First-principles data

formula & space group & functional & remark & net moment [μB/atom] \\
\hline
Ni8CrNb15O48 & P1 & r2SCAN+U & the magnetic order is undecided & 0.24 \\
Cs4AgAlGe2Se8 & C2 & HSE06+D3 & - & 0.00 \\
Ni3Pt4 & R3 & DFT-r2SCAN & - & 0.60 \\
ScFe2Sn & I4/mmm & DFT-r2SCAN & - & 0.00 \\
Ta16CuGe4C8Se8 & P63/mmc & DFT-r2SCAN & - & 0.00 \\
HfTiBC & Cmcm & DFT-r2SCAN & - & 0.00 \\
MgFePd2 & I4/mmm & DFT-r2SCAN & - & 0.91 \\
Ni6TlInN2 & Fm-3m & DFT-r2SCAN & - & 0.00 \\
CsTaAs2 & I-42d & r2SCAN+rVV10 & - & 0.00 \\
CeGd3O6 & Ia-3 & DFT-r2SCAN & the magnetic order is undecided & 0.10 \\
magnesium pyroborate & P-1 & DFT-HSE06 & - & 0.00 \\
Ru3B & P-3m1 & DFT-r2SCAN & - & 0.00 \\
BaCeGd11Cu3O24 & P1 & DFT-HSE06 & the magnetic order is undecided & 0.17 \\
Mn2RuSn & I-4m2 & DFT-r2SCAN & - & 0.00 \\
Ba2Sc8Pd7Sb8S2 & P-4m2 & DFT-r2SCAN & - & 0.00 \\
Zr3Al6Ge & Cmmm & DFT-r2SCAN & - & 0.00 \\